Calculated properties

compound	case	method	remark	result
amorphous In-Zn oxide (In:Zn = 2:1)	In atom (bonded to 5 O and 1 H; to 6 O without the defect; 2.13 Å from the defect) at an O vacancy holding one H (charge +1; as H on metal; the missing O was bonded to 3 In and 1 Zn; nearest metals In at 1.9 Å, In at 2.3 Å, In at 2.3 Å, Zn at 2.7 Å and In at 3.3 Å)	LAK on r2SCAN geometries	such values missed their lab check, which had only other elements; a learned potential made the glass	quadrupole coupling C_Q of ¹¹⁵In -236 MHz
amorphous indium-gallium oxide (2:1 In:Ga)	In atom (bonded to 5 O; 2.63 Å from the defect) at an O vacancy (charge +2; the missing O was bonded to 2 In and 1 Ga; nearest metals Ga at 2.0 Å, In at 2.2 Å, In at 2.6 Å, In at 3.0 Å and Ga at 3.4 Å)	LAK on r2SCAN geometries	such values missed their lab check, which had only other elements; a learned potential made the glass; the sign means little, as η is near 1	quadrupole coupling C_Q of ¹¹⁵In -368 MHz
amorphous indium-zinc oxide (1:1 In:Zn)	In atom (bonded to 5 O at 2.07 to 2.20 Å), defect-free, melt-quenched sample 5	LAK on r2SCAN geometries	such values missed their lab check, which had only other elements; a learned potential made the glass	quadrupole coupling C_Q of ¹¹⁵In -80 MHz
amorphous indium-zinc oxide (5:1 In:Zn)	In atom (bonded to 6 O; 2.61 Å from the defect) at interstitial H (charge -1; as a hydroxyl; nearest metals In at 2.5 Å, In at 2.6 Å, In at 2.6 Å, In at 2.8 Å and In at 2.9 Å)	LAK on r2SCAN geometries	such values missed their lab check, which had only other elements; a learned potential made the glass; it may ionize in a larger cell; metals trap two of the electrons, and in HSE06 such forms are almost never as stable as charge +1	quadrupole coupling C_Q of ¹¹⁵In -118 MHz
amorphous In-Ga-Zn-O (In:Ga:Zn = 3:1:1)	In atom (bonded to 5 O and 1 H; to 6 O without the defect; 2.00 Å from the defect) at interstitial H (charge -1; as H on metal; nearest metals In at 1.9 Å, In at 2.0 Å, Zn at 2.7 Å, Ga at 2.9 Å and In at 3.4 Å)	DFT-r2SCAN	such values missed their lab check, which had only other elements; a learned potential made the glass; usually not the lowest form at this charge	quadrupole coupling C_Q of ¹¹⁵In 187 MHz; field-gradient asymmetry η 0.19
glassy In2O3	In atom (with a share of the trapped electrons; neighbours O at 2.21, 2.22, 2.24, 2.29 and 2.49 Å; nearest metal In at 2.99 Å; 1.98 Å from the defect) at an O vacancy with one H 2.5 Å away (charge -1; as H on metal; the missing O was bonded to 3 In; the metals nearest to the vacant site are In at 1.7 Å, In at 2.0 Å, In at 2.5 Å, In at 3.3 Å and In at 4.0 Å)	DFT-r2SCAN	such values missed their lab check, which had only other elements; a learned potential made the glass; it may ionize in a larger cell; metals trap two of the electrons, and in HSE06 such forms are almost never as stable as charge +1	quadrupole coupling C_Q of ¹¹⁵In 202 MHz; field-gradient asymmetry η 0.17
amorphous indium-gallium oxide (1:1 In:Ga)	In atom (bonded to 5 O; to 4 O without the defect; 2.63 Å from the defect) at an O vacancy holding one H (charge -1; as H on metal; the missing O was bonded to 1 In and 2 Ga; nearest metals Ga at 2.0 Å, Ga at 2.2 Å, In at 2.3 Å, In at 2.8 Å and In at 3.5 Å)	DFT-r2SCAN	such values missed their lab check, which had only other elements; a learned potential made the glass; metals trap two of the electrons, and in HSE06 such forms are almost never as stable as charge +1; includes a lasting rearrangement of the glass	quadrupole coupling C_Q of ¹¹⁵In -306 MHz; field-gradient asymmetry η 0.34
amorphous In-Ga-Zn-O (In:Ga:Zn = 2:1:1)	In atom (bonded to 5 O; to 6 O without the defect; 3.65 Å from the defect) at an O vacancy (charge +2; the missing O was bonded to 1 In and 2 Ga; nearest metals Ga at 1.7 Å, Ga at 2.2 Å, In at 2.3 Å, Zn at 3.1 Å and In at 3.3 Å)	HSE06 on r2SCAN geometries	such values missed their lab check, which had only other elements; a learned potential made the glass; includes a lasting rearrangement of the glass	quadrupole coupling C_Q of ¹¹⁵In 359 MHz
amorphous In-Ga-Zn-O (In:Ga:Zn = 5:1:3)	In atom (bonded to 6 O at 2.09 to 2.35 Å), defect-free, melt-quenched sample 6	r2SCAN with semicore states	such values missed their lab check, which had only other elements; a learned potential made the glass	quadrupole coupling C_Q of ¹¹⁵In -256 MHz
amorphous In-Ga-Zn-O (In:Ga:Zn = 4:1:1)	In atom (bonded to 6 O; 3.54 Å from the defect) at an O vacancy holding one H (charge +1; as H on metal; the missing O was bonded to 2 In and 1 Ga; nearest metals Ga at 1.7 Å, In at 2.4 Å, In at 2.6 Å, In at 3.3 Å and In at 3.6 Å)	LAK on r2SCAN geometries	such values missed their lab check, which had only other elements; a learned potential made the glass	quadrupole coupling C_Q of ¹¹⁵In 87 MHz
amorphous In-Ga-Zn-O (In:Ga:Zn = 2:3:1)	In atom (bonded to 5 O; 3.43 Å from the defect) at interstitial H (charge -1; as a hydroxyl; nearest metals Ga at 2.5 Å, In at 2.7 Å, In at 2.8 Å, In at 3.0 Å and Ga at 3.0 Å)	LAK on r2SCAN geometries	such values missed their lab check, which had only other elements; a learned potential made the glass; it may ionize in a larger cell; metals trap two of the electrons, and in HSE06 such forms are almost never as stable as charge +1	quadrupole coupling C_Q of ¹¹⁵In -208 MHz
amorphous indium-zinc oxide (1:2 In:Zn)	In atom (bonded to 6 O; 3.67 Å from the defect) at an O vacancy holding one H (charge +1; as H on metal; the missing O was bonded to 1 In and 3 Zn; nearest metals Zn at 1.7 Å, In at 1.9 Å, Zn at 2.2 Å, Zn at 2.7 Å and In at 3.3 Å)	HSE06 on r2SCAN geometries	such values missed their lab check, which had only other elements; a learned potential made the glass; the sign means little, as η is near 1	quadrupole coupling C_Q of ¹¹⁵In -110 MHz